Simulation summary

According to ωB97M-V/SMD//B3LYP-D4, the cleavage of the Si–Ge bond by aqueous OH⁻ in the Si(GeH3)(OH)2-GeH3 cluster model of SiGe (etchant 1 mol dm⁻³, 1 additional explicit solvent water, associative mechanism) (remark: this method missed its lab check; with so few waters the barrier may be far off; ωB97M-V's barriers for Ge and SiGe are far above those from measured etch rates) has a largest free energy barrier at 25 °C measured from the reactants or any preceding minimum of 51.7 kJ mol⁻¹, a log10 of the pseudo-first-order Eyring rate constant per bond in s⁻¹ at 25 °C and 1 mol/L etchant of 3.7 and a per-bond log_10(k_TST/L mol⁻¹ s⁻¹) at 25 °C in the dilute limit of 8.8.

At the ωB97M-V/C-PCM//B3LYP-D4 level, H2O2-mediated Al–O bond scission in the Al2O3 model cluster Al(OH)2(H2O)-OAl(OH)2(H2O) in water without cleavage of the etchant's O–O bond (3 additional explicit waters, etchant concentration 1 mol/L, via initial coordination of the entering group to the metal) (remark: this method missed its lab check; the metal has fewer neighbors than in many solids, so may react far more easily than its film; the metal may hold too few waters; ωB97M-V's barriers on metals are below measured ones; forms with a further bridge, which can be much lower, were left out) shows a largest free energy barrier at 25 °C measured from the reactants or any preceding minimum of 53.3 kJ mol⁻¹ and a log10 of the pseudo-first-order Eyring rate constant per bond in s⁻¹ at 25 °C and 1 mol/L etchant of 3.4.

According to r²SCAN-D4/SMD//B3LYP-D4, the aqueous cleavage of the In-O bond of In(OH)2(H2O)-OGa(OH)2(H2O) (a cluster model of an oxide of In, Ga, Zn or Sn, such as IGZO or ITO) by H2O2 (keeping its O-O bond) (3 additional explicit waters, etchant concentration 1 mol/L, via initial coordination of the entering group to the metal) (remark: this method missed its lab check; the metal has fewer neighbors than in many solids, so may react far more easily than its film; the metal may hold too few waters; ωB97M-V's barriers on metals are below measured ones; forms with a further bridge, which can be much lower, were left out) has a largest free energy barrier at 25 °C measured from the reactants or any preceding minimum of 37.2 kJ mol⁻¹ and a log10 of the pseudo-first-order Eyring rate constant per bond in s⁻¹ at 25 °C and 1 mol/L etchant of 6.3.

According to ωB97M-V/C-PCM//B3LYP-D4, the aqueous cleavage of the Si-O bond of Si(OH)2-O in the ring Si(OH)2O(SiH2O) (a cluster model of strained SiO2) by HO2⁻ (keeping its O-O bond) (with 3 extra explicit water molecules and 1 M etchant, via an associative route) (remark: this method missed its lab check; another of the molecules may react from a side branch more easily) has a largest free energy barrier at 25 °C measured from the reactants or any preceding minimum of 35.8 kJ mol⁻¹ and a log10 of the pseudo-first-order Eyring rate constant per bond in s⁻¹ at 25 °C and 1 mol/L etchant of 6.5.

At the r²SCAN-D4/SMD//B3LYP-D4 level, the cleavage of the Si–N bond of the silicon nitride cluster model Si(NH2)2(OH)-NHSiH3 by H3PO4 in aqueous solution (2 added explicit waters, c(etchant) = 1 mol/L, associative path instead of the lowest path located) (remark: this method missed its lab check; rough, as a constrained structure stands in for a saddle; ωB97M-V's Si-N barriers are far below those from measured etch rates) shows a largest free energy barrier at 25 °C measured from the reactants or any preceding minimum of 49.1 kJ mol⁻¹.

According to ωB97M-V/SMD//B3LYP-D4, the aqueous cleavage of the Si-Si bond of Si(OSiH3)2(SiH3)-SiH3 (a cluster model of silicon under its native oxide) by F⁻ (3 further explicit waters, etchant at 1 mol/L, associative path) (remark: this method missed its lab check; B3LYP-D4 and ωB97M-V disagree, so the saddle may be misplaced) has a largest free energy barrier at 25 °C measured from the reactants or any preceding minimum of 55.0 kJ mol⁻¹, a log10 of the pseudo-first-order Eyring rate constant per bond in s⁻¹ at 25 °C and 1 mol/L etchant of 3.2 and a per-bond log_10(k_TST/L mol⁻¹ s⁻¹) at 25 °C in the dilute limit of 3.2.

According to PBE0-D3(BJ)/SMD//B3LYP-D4, the aqueous oxidation of the Si-Sb bond of SiH2(OH)-SbH2 (a cluster model of antimony-doped silicon) by H2O2 with HF (3 further explicit waters, etchant at 1 mol/L, its parts already together, a second alternative to the lowest path found, multistep oxidation) (remark: this method missed its lab check) has a largest free energy barrier at 25 °C measured from the reactants or any preceding minimum of 83.9 kJ mol⁻¹.

According to r²SCAN-D4/SMD//B3LYP-D4, the aqueous cleavage of the In-O bond of In(OH)2(H2O)-OSn(OH)3 (a cluster model of an oxide of In, Ga, Zn or Sn, such as IGZO or ITO) by HF with H3O⁺ (3 additional explicit water molecules, 1 M preassociated etchant, incoming ligand binds to the metal first) (remark: this method missed its lab check; the metal has fewer neighbors than in many solids, so may react far more easily than its film; the metal may hold too few waters; ωB97M-V's barriers on metals are below measured ones; forms with a further bridge, which can be much lower, were left out) has a largest free energy barrier at 25 °C measured from the reactants or any preceding minimum of 45.8 kJ mol⁻¹ and a log10 of the reaction rate per bond in 1/s from the Eyring equation at 25 °C with the preassociated etchant complex at 1 M of 4.8.

According to LC-ωPBE-D3(BJ)/SMD//B3LYP-D4, the peracetic-acid-mediated oxidation of the Si-C linkage of Si(OH)2F-CH3 (cluster model of low-k OSG) in water (3 additional explicit water molecules, 1 M etchant, stepwise oxidation) (remark: this method missed its lab check; B3LYP-D4 and ωB97M-V disagree, so the saddle may be misplaced) has a largest free energy barrier at 25 °C measured from the reactants or any preceding minimum of 175.4 kJ mol⁻¹ and a log10 of the pseudo-first-order Eyring rate constant per bond in s⁻¹ at 25 °C and 1 mol/L etchant of -17.9.